According to RPA+ on HSE06's orbitals, Sn diffusing interstitially in zinc-blende ZnTe (charge state +2) (remark: this method missed its lab check) has a three-dimensional diffusion barrier of 0.90 eV. At the r²SCAN+rVV10 on a learned potential's paths level, Cd diffusing interstitially in ordered CdTe0.75Se0.25 in P-43m, #215 (ion charge: 2, path: the easiest) shows a migration energy barrier of 0.50 eV.